At the HSE06+D3 level, a two-dimensional crystal of ZrSn2S6 (space group P-31m, no. 162) (2 layers) shows an ionization potential of 7.52 eV.